Computed values

## fragmentation of adsorbed Si2Cl6 into adsorbed SiCl2SiCl3 and one chlorine adatom on the Si-terminated (112) face of tetragonal MoSi2 with silicon predeposited at an areal density of 16.9 atoms/nm², supercell area of 1.24 nm²
RPBE//rev-vdW-DF2 results
remark: the layer has a lower arrangement that the search missed; the surface itself rearranges; counts from the reactant's rearranged layer; DFT didn't follow the whole path; the clean surface's value is doubtful
coverage-induced shift of the transition-state energy from its clean-surface value, both relative to the gas phase: 0.08 eV

## a-Ga-Zn-O (cation ratio Ga:Zn = 1:1), Ga atom (bonded to 4 O; 3.55 Å from the defect) at interstitial H (charge -1; as H on metal; nearest metals Zn at 1.6 Å, Zn at 1.7 Å, Ga at 3.2 Å, Ga at 3.2 Å and Ga at 3.5 Å)
HSE06 on r²SCAN geometries results
remark: such values missed their lab check; a learned potential made the glass; usually not the lowest form at this charge; includes a lasting rearrangement of the glass
⁷¹Ga quadrupole coupling constant (C_Q): -12.0 MHz

## amorphous oxide with a metal composition of In:Ga:Zn = 2:1:3, O atom (bonded to 1 In, 1 Ga and 1 Zn; 1.76 Å from the defect) at interstitial H (charge -1; as a hydroxyl; nearest metals Zn at 2.4 Å, Ga at 2.4 Å, In at 2.6 Å, In at 2.8 Å and Zn at 3.0 Å)
HSE06 on r²SCAN geometries results
remark: such values missed their lab check; a learned potential made the glass; metals trap two of the electrons, and in HSE06 such forms are almost never as stable as charge +1
nuclear quadrupole coupling constant C_Q of ¹⁷O: 4.08 MHz

## Ge(111), with one H on each top Ge atom, band of the torsion of CH3 bonded to N (mixed with the skeletal bend at Hf bonded to Ge and three N; Hf-N stretch of N bonded to two C and Hf; 5 modes per cell) at the reacting site after the step Ge-H* + Hf(NMe2)4 → Ge-Hf(NMe2)3* + HNMe2, 1.2 nm² cell
r²SCAN+rVV10 results
remark: the product may have lower forms
min. harmonic freq. in the band: 301 cm-1
ω_harm (highest mode of the band): 360 cm-1

## bare monoclinic ZrO2(-111), surface Zr atom (bonded to 6 O, and to Si of the adsorbate; 1.1 Å below the adsorbate-free surface's top heavy atom) beside the adsorbed product of the step SiCl3* → SiCl2* + Cl* (earlier: Si2Cl6 dissociates at its bond to SiCl3; SiCl3 = trichlorosilyl), coverage 0.75 per nm²
r²SCAN ΔSCF on r²SCAN+rVV10 geometries results
remark: its lab check passed, but had no case like this; its calibration, in a metal, may not carry over; the product may have lower forms; less sure for a transition metal in a compound
Zr 3d5/2 binding energy (referenced to the vacuum level of the adsorbate-free surface, calibrated to one measured line): 186.27 eV

## H_i near HfO2/In-terminated InAs(001), 7.1 Å into the InAs from interface 2, the lower cation-terminated (001) face of InAs against HfO2, bonded to 1 As at charge +1, bonded to 1 In at charge -1
HSE06 results
remark: one site in one model; shallow levels aren't counted; its depth differs with its charge
charge state with the lowest formation energy at every Fermi level in the InAs gap: 1 e

## diamond cubic Si (Fd-3m), Au on Si's site next to Sb on Si's site, charge 0, spin 1, about C3v symmetry, nucleus: Si with 4 Si at 2.36 Å, 5.9 Å from the atom with the most spin, mean of 6 alike
HSE06 results
remark: the ground state is unsure
spin density integrated over the atom's Voronoi cell: 0.034 electrons
atomic s spin population ρs (PAW sphere): 0.003 electrons
p-projected spin magnetization within the atom's PAW sphere: 0.013 electrons
d contribution to the site's PAW-sphere spin magnetisation: 0.001 electrons

## single aluminum vacancy near the interface of fully strained Al0.25Ga0.75N on (0001)-oriented GaN, 3.5 Å from interface 2 into the Al0.25Ga0.75N facing the N-polar (000-1) face of GaN, bonded to 4 N
TASK results
remark: one site in one model; one charge is only metastable; a broken-symmetry spin state; the same calculation in HSE06 missed its lab check
defect transition level (+1/0) above EV of GaN: -0.01 eV

## wurtzite AlN (P63mc, no. 186), Ge dopant on an Al site adjacent to a Be dopant on an Al site (GeAl–BeAl), charge -1, spin 1/2, about Cs symmetry, nucleus: Al with 4 N at 1.89 to 1.91 Å, 2.94 Å from the atom with the most spin, mean of 2 alike, the lower in isotropic coupling's size of 2 such
PBEsol on HSE06 geometries results
remark: this charge is never the stable one; the isotropic part lacks core polarization
isotropic component of the aluminum-27 hyperfine interaction: -6.45 MHz
axial part b of the aluminum-27 hyperfine interaction (A∥ = A_iso + 2b): 0.28 MHz

## bare TiN(100) surface, Cl atom (bonded to W, and to Ti of the surface; Cl-W 2.41 Å, Cl-surface Ti 2.43 Å; one of 2 alike) of intact adsorbed WOCl4, coverage = 0.86/nm2
RPBE ΔSCF on r²SCAN+rVV10 geometries results
remark: not checked against measurements
Cl 2p3/2 binding energy shift relative to Cl bonded to W in gas-phase WOCl4 (work function of the adsorbate-free surface added): -3.95 eV

## GaAs (F-43m) with Sn on 3.12% of the As sites (6.9×10²⁰ cm⁻³), periodic array of neutral dopants, at the undoped r2SCAN lattice
r2SCAN results
mean Δa/a0 (free cell): 0.286 %
relative change in lattice parameter per unit dopant concentration: 4.17 Å^3

## transition state of the gas-phase abstraction MoH2Cp2 + F → MoHCp2 + HF, along the doublet reaction coordinate
ωB97X-D3(BJ) results
Mo-H distance (breaking bond): 1.68 Å
Mayer bond order of the breaking Mo–H bond: 0.67
F-H distance (forming bond): 1.60 Å
F–H Mayer bond order (forming bond): 0.15